Cs2Al2SO3 in R-3m, no. 166, +1.5% biaxial strain in the (0001) plane, other dimensions held by HSE06@PBE -> calculated smallest direct gap 4.508 eV
Al6ScInN8 in R-3m by r2SCAN -> calculated smallest direct gap 2.656 eV
MoSeTe in Pm, no. 6, +1.6% biaxial strain in the (001) plane, other dimensions held by vdW-DF-C09 -> calculated smallest direct gap 0.755 eV
SrSc2HfO6 in Imm2, -0.75% biaxial strain in the (001) plane by PBEsol -> calculated smallest direct gap 3.894 eV